DFT results

When In<sub>4</sub>GaN<sub>5</sub> in #4 is calculated with r2SCAN, without spin-orbit coupling, averaged at 300 K, over all directions, the mean hole effective mass m<sub>h</sub>* is 1.58 m0.